First-principles data

Cd3Ir2Ag (space group P4/mmm) by HSE06 (remark: without LO-TO splitting) -> top zone-centre optical mode 182 cm-1
tetragonal ZrTiPd (space group P4/nmm, no. 129) by r2SCAN -> lattice parameter along the a axis 3.195 Å, cell parameter along the c axis 10.57 Å, density 7.557 g/cm^3, average nearest-neighbor distance ⟨dNN⟩ 2.786 Å